## C26H32N6NiO8 (#2)
r2SCAN+rVV10 results
effective electron mass at 2° to the a direction: 14 m0

## LaScTe3 (Pnma)
r2SCAN+rVV10 results
ratio of bulk modulus to shear modulus: 1.99
longitudinal elastic wave velocity (vl): 3.76 km s⁻¹
vt: 2.06 km s⁻¹
average acoustic velocity: 2.30 km s⁻¹
Debye temperature: 217 K
minimal lattice thermal conductivity (k_min): 0.44 W/m-K

## Cs2KCr2Cl7 (I4/mmm)
r2SCAN+U+rVV10 results
calculated energy gap: 0.00 eV

## La2Pd4ZnAl3 (#115)
DFT (r2SCAN) results
bulk elastic modulus: 101 GPa

## CsUF5 (#74)
r2SCAN+U results
⟨V_Bader⟩(Cs): 37.2 Å^3
⟨V_Bader⟩(U): 17.9 Å^3
⟨V_Bader⟩(F): 18.5 Å^3

## C32H26Mn2N4O10 (#2)
r2SCAN+rVV10 results
paramagnetic Curie–Weiss temperature: -0.16 K

## Cu2ZrSb2O4Se2 (I4/mmm)
DFT (r2SCAN) results
cell volume per atom: 14.8 A^3/atom

## Cu2AgZn3 (P4/mmm)
DFT (r2SCAN) results
optical reflectivity R at 450 nm: 46 %
optical reflectivity R at 550 nm: 65 %
optical reflectivity R at 633 nm: 94 %
optical reflectivity R at 650 nm: 95 %

## Sr3Ni2Cu2P4 (#164)
DFT (r2SCAN) results
mean Bader effective charge QB of Sr: 1.39 e
mean Bader effective charge QB of Ni: 0.12 e
mean Bader effective charge QB of Cu: -0.09 e
mean Bader effective charge QB of P: -1.06 e

## Pu2HfH6 (Immm)
DFT (r2SCAN) results
magnetic moment: 0.00 μB per atom

## Ni3CuAl2 (#65)
DFT (r2SCAN) results
imaginary part of the dielectric constant due to interband transitions at 0.5 eV: 63
imaginary part of the dielectric constant due to interband transitions at 0.75 eV: 43
imaginary part of the dielectric constant due to interband transitions at 1 eV: 33
imaginary part of the dielectric constant due to interband transitions at 1.25 eV: 34
imaginary part of the dielectric constant due to interband transitions at 1.5 eV: 28
imaginary part of the dielectric constant due to interband transitions at 2 eV: 16

## LaSi3 (#194)
DFT (r2SCAN) results
imaginary part of the dielectric constant due to interband transitions at 0.5 eV: 51
imaginary part of the dielectric constant due to interband transitions at 0.75 eV: 29
imaginary part of the dielectric constant due to interband transitions at 1 eV: 24
imaginary part of the dielectric constant due to interband transitions at 1.25 eV: 21
imaginary part of the dielectric constant due to interband transitions at 1.5 eV: 25
imaginary part of the dielectric constant due to interband transitions at 2 eV: 26

## Y2Ni3CuAs4 (#115)
DFT (r2SCAN) results
partial DOS of Y 4d states at EF per eV and Y atom: 0.31
partial DOS of Ni 3d states at EF per eV and Ni atom: 0.45
partial DOS of Cu 3d states at EF per eV and Cu atom: 0.11
partial DOS of As 4s states at EF per eV and As atom: 0.032
partial DOS of As 4p states at EF per eV and As atom: 0.25

## UBr3Cl (C2/m)
r2SCAN+rVV10 results
formation energy: -1.74 eV/atom
experiment: UBr3Cl (phase not stated): formation enthalpy -220.1 kcal/mol (298 K, relative to gaseous Br2 or I2, inferred from tabulated entropies)

## B2 YZn (Pm-3m)
DFT (r2SCAN) results
mean Bader effective charge QB of Y: 1.49 e
mean Bader effective charge QB of Zn: -1.49 e

## KOsCl6 (R-3)
hybrid DFT (HSE06) results
calculated minimum direct band gap: 2.22 eV